Computed values

Sc-Ag-Zn compound Sc$_6$AgZn$_5$ in Cmmm
functional: r2SCAN meta-GGA
CIE L*: 74
CIELAB a*: 1
yellowness (b*): 1
C* value in CIELAB color space: 1

Mg2Mn3O8 in R-3m
functional: r2SCAN+U shifted to the HSE06 gap
photon energy hν at the 1 per micron onset of direct absorption: 3.68 eV
computed blueshift of the absorption onset from the bandgap: 0.09 eV
photon energy hν at the 10 per micron onset of direct absorption: 3.99 eV
α at 589 nm (direct transitions only): 0.00 per μm
photovoltaic efficiency limit of a 0.5 μm film from direct optical transitions: 0.6 %